First-principles data

HSE06+D3(BJ) gives Ti5S4Se6 in C2/m (constrained to the Hf5S4Se6 lattice) a computed E_g^dir of 0.921 eV.